Formula  Symmetry  System  Functional  Remark  Result
cryolite-type sodium hexafluoroferrate  -  neutral iron vacancy, supercell of 40 atoms  GGA-PBEsol  -  total magnetic moment per cell 12 μ_B; largest local magnetic moment (spin contribution) 3.100 μ_B
monoclinic KYSiS$_{4}$  #4  bismuth replacing silicon, substitution level 1/4  GGA-PBEsol  -  total magnetic moment per cell 1 μ_B; largest local magnetic moment (spin contribution) 0.265 μ_B
Hg2ZnSTe2  I-4m2  Sb substituting for S, 1 in 5  MS-B86bl  doubtful  total magnetic moment per cell 0.374 μ_B; largest local magnetic moment (spin contribution) 0.045 μ_B
nickel orthosilicate spinel  -  beryllium replacing nickel, dopant: Be, 25%  PBEsol+U  -  total magnetic moment per cell 6 μ_B; largest local magnetic moment (spin contribution) 1.754 μ_B
SrBiSe$_{2}$F  -  germanium replacing bismuth in a sheet, substitution level 1/4  DFT-LDA  doubtful  total magnetic moment per cell 0.000 μ_B; largest local magnetic moment (spin contribution) 0.000 μ_B
wolframite nickel tungstate  -  gold replacing nickel, substitution level 1/4  r2SCAN+rVV10  not the ground state  total magnetic moment per cell 7 μ_B; largest local magnetic moment (spin contribution) 1.684 μ_B
scheelite-type BaWO4  I41/a  Cs substituting for Ba, 1 in 4  RS-DDH  -  total magnetic moment per cell 1 μ_B; largest local magnetic moment (spin contribution) 0.326 μ_B
trigonal BaTiV$_{2}$O$_{8}$  #164  bromine replacing oxygen (1-fold site), substitution level 1/24  r2SCAN meta-GGA  -  total magnetic moment per cell 1 μ_B
trigonal SbTe  #164  molybdenum replacing antimony (site 1 of 3), substitution level 1/18  PBEsol+SOC  -  total magnetic moment per cell 2.983 μ_B; largest local magnetic moment (spin contribution) 2.020 μ_B; largest magnitude of the atomic orbital moment μ$_{L}$ 0.005 μ_B
YAM (YAM)  -  neutral aluminum vacancy (site 2 of 2), supercell of 60 atoms  WC  -  total magnetic moment per cell 3 μ_B; largest local magnetic moment (spin contribution) 0.607 μ_B
triclinic LiPVO$_{4}$F  #2  tin replacing phosphorus, substitution level 1/4  r2SCAN meta-GGA  -  total magnetic moment per cell 7 μ_B; largest local magnetic moment (spin contribution) 1.616 μ_B
monoclinic HgCN$_{2}$ (mercury(II) cyanamide)  #14  gold replacing mercury, substitution level 1/8  r2SCAN meta-GGA  -  total magnetic moment per cell 1 μ_B; largest local magnetic moment (spin contribution) 0.168 μ_B
ZnTe  F-43m  Sc substituting for Zn, 1 in 16  DSH  doubtful  total magnetic moment per cell 1 μ_B
M-type lutetium tantalate  #15  hafnium replacing lutetium, substitution level 1/4  r2SCAN+D3(BJ)  -  total magnetic moment per cell 1 μ_B
trigonal YPdAs  #157  neutral arsenic vacancy (next to 3 Pd and 6 Y), supercell of 27 atoms  GGA-PBEsol  doubtful  total magnetic moment per cell 0.131 μ_B; largest local magnetic moment (spin contribution) 0.006 μ_B
monoclinic Li$_{2}$ZnSnS$_{4}$  #7  gold replacing zinc, dopant: Au, 25%  GGA-PBEsol  -  total magnetic moment per cell 1 μ_B; largest local magnetic moment (spin contribution) 0.249 μ_B
orthorhombic BaAl$_{2}$Se$_{2}$Te$_{2}$  #66  neutral aluminum vacancy, supercell of 28 atoms  r2SCAN meta-GGA  -  total magnetic moment per cell 1 μ_B; largest local magnetic moment (spin contribution) 0.284 μ_B
A-type Y2O3  P-3m1  P substituting for O (6-fold site), 1 in 27  r2SCAN+rVV10  -  total magnetic moment per cell 1 μ_B; largest local magnetic moment (spin contribution) 0.556 μ_B
monoclinic La$_{2}$FeAlO$_{6}$  #12  nitrogen replacing oxygen (5-fold site), dopant: N, 16.7%  PBEsol+U  -  total magnetic moment per cell 4 μ_B; largest local magnetic moment (spin contribution) 3.541 μ_B
SrSi2-type barium disilicide  -  titanium replacing barium, substitution level 1/8  r2SCAN0  -  total magnetic moment per cell 2 μ_B; largest local magnetic moment (spin contribution) 1.633 μ_B
monoclinic In$_{2}$Al$_{3}$As$_{5}$  #8  neutral antisite aluminum on the arsenic sublattice (site 3 of 5), supercell of 30 atoms  GGA-PBEsol  doubtful: the moment doesn't fit the electron count, so bands are partly filled on this k-mesh  total magnetic moment per cell 0.577 μ_B; largest local magnetic moment (spin contribution) 0.094 μ_B
alpha-PbO2-type germanium dioxide  #60  sodium replacing germanium, substitution level 1/16  r2SCAN+D3(BJ)-ATM  -  total magnetic moment per cell 3 μ_B; largest local magnetic moment (spin contribution) 0.580 μ_B
monoclinic TiCl$_{3}$ (titanium trichloride)  #15  neutral chlorine vacancy (site 3 of 3), supercell of 32 atoms  rMS-RPBEl  -  total magnetic moment per cell 9 μ_B; largest local magnetic moment (spin contribution) 1.270 μ_B
orthorhombic Cd$_{3}$HgS$_{3}$Se  #38  neutral antisite mercury on the selenium sublattice, supercell of 32 atoms  DFT-LDA  -  total magnetic moment per cell 0.000 μ_B; largest local magnetic moment (spin contribution) 0.000 μ_B